DFT results

| compound | case | method | remark | thermochemical threshold at 0 K [eV] |
|---|---|---|---|---|
| the gas-phase dissociative ionization e⁻ + W(vinyl)Cl5 → W(vinyl)Cl4⁺ + Cl + 2 e⁻ | - | ωB97M-V//ωB97X-D3(BJ) | not checked against measurements | 10.02 |
| gas-phase dissociative ionization e⁻ + Si(vinyl)Cl2 → Si(vinyl)Cl⁺ + Cl + 2 e⁻ | - | CCSD(T)//ωB97X-D3(BJ) | not checked against measurements | 11.76 |
| gas-phase dissociative ionization e⁻ + RhMeF → RhF + CH3⁺ + 2 e⁻ | - | ωB97M-V//ωB97X-D3(BJ) | not checked against measurements | 11.83 |
| the gas-phase dissociative ionization e⁻ + Mo(NtBu)(OH)2 → Mo(NtBu)(OH)⁺ + OH + 2 e⁻ | - | B2GP-PLYP-D3(BJ)//ωB97X-D3(BJ) | not checked against measurements; a ground state's spin is unsure; spin-contaminated | 11.36 |
| gas-phase reaction e + Rh(OAc)$_2$ → Rh(OAc) + OAc⁺ + 2e with rearrangement of the cation | - | r2SCAN-D4//ωB97X-D3(BJ) | not checked against measurements | 12.03 |
| gas-phase ion-pair formation e⁻ + iPrCp → C5H4⁻ (SMILES [C]1C=CC=C1) + iPr⁺ + e⁻ | parent molecule: isopropylcyclopentadienyl radical | ωB97M-V//ωB97X-D3(BJ) | not checked against measurements | 9.89 |
| the gas-phase dissociative electron attachment e⁻ + InCl3(NHMe2) → InCl2(NHMe2)⁻ + Cl | - | B2GP-PLYP-D3(BJ)//ωB97X-D3(BJ) | not checked against measurements | 1.35 |
| EI fragmentation SnH$_2$(C$_2$H$_4$) + e⁻ → [C$_2$H$_4$]⁺ + SnH$_2$ + 2e⁻ (gas phase) | - | ωB97M-V//ωB97X-D3(BJ) | not checked against measurements | 10.75 |